Q: What does SevenNet-l3i5 (machine-learned potential) give for a neutral missing chlorine atom in hexagonal CsMgCl₃ (vs. pure elements, 30 atoms/cell)?
A: The energy of formation is 2.5 eV.

Q: What does DFT (r2SCAN) give for GdRuPdSi₂ (I4̄m2) (remark: doubtful: it includes the strain energy of another functional's geometry)?
A: The enthalpy of formation is -0.9 eV atom⁻¹.